We ran HISS on ZnMgO2 (100) [P-4m2] (slab thickness = 4.9 Å) and found that its EA is 2.7 eV.
We ran DFT (PBEsol) on D024 ZrPt3 [P63/mmc] and found that its DOS near E_F (about ±0.4 eV) is 0.212 states/eV per atom.